First-principles data

FeCo2Pb (space group Fm-3m)
functional: GGA-PBEsol
lowest optical phonon at the zone centre (negative if imaginary): 149.7 cm⁻¹